DFT results

[r2SCAN meta-GGA] CuSc3O6 [P-1] (remark: without LO-TO splitting): highest-frequency Γ mode without LO–TO splitting = 682 cm⁻¹
[r2SCAN meta-GGA] TiNbMoCu [F-43m] (remark: without LO-TO splitting): highest-frequency Γ mode without LO–TO splitting = 237 cm⁻¹
[PET-OMat-S (machine-learned potential)] Zn3WTi4 [P4/mmm] (remark: without LO-TO splitting): highest-frequency Γ mode without LO–TO splitting = 270 cm⁻¹
[r2SCAN meta-GGA] AlCa3O [Pm-3m], uniaxially strained by +0.5% along [110] (remark: doubtful: the k-mesh, or the interpolation on it, may be too coarse; without LO-TO splitting): highest-frequency Γ mode without LO–TO splitting = 292 cm⁻¹
[DFT (PBEsol)] InNaSe2 [R3m] (remark: without LO-TO splitting): highest-frequency Γ mode without LO–TO splitting = 206 cm⁻¹
[HSE06 hybrid DFT] Sn2Ir2Ag [P-3m1] (remark: without LO-TO splitting): highest-frequency Γ mode without LO–TO splitting = 189 cm⁻¹
[r2SCAN+rVV10] PbTlFCl2 [P2_1/m] (remark: without LO-TO splitting): highest-frequency Γ mode without LO–TO splitting = 380 cm⁻¹
[DFT (PBEsol)] Fe2Rh [Fd-3m] (remark: without LO-TO splitting): highest-frequency Γ mode without LO–TO splitting = 361 cm⁻¹
[PET-OMat-S+D3(BJ) (machine-learned potential)] K2RbCsI4 [P2/m] (remark: without LO-TO splitting): highest-frequency Γ mode without LO–TO splitting = 116 cm⁻¹
[HSE06 hybrid DFT] YP5 [P21/m], +1.6% uniaxial strain along [010] (remark: without LO-TO splitting): highest-frequency Γ mode without LO–TO splitting = 516 cm⁻¹
[DFT (PBEsol)] Ba2BiNbO6 [R-3], +2% biaxial strain in the (0001) plane, other dimensions held (remark: without LO-TO splitting): highest-frequency Γ mode without LO–TO splitting = 703 cm⁻¹
[r2SCAN meta-GGA] Cs4FrHBr4 [I4/m], uniaxial ε_[100] = +3%, ε⊥ = 0 (remark: without LO-TO splitting): highest-frequency Γ mode without LO–TO splitting = 387 cm⁻¹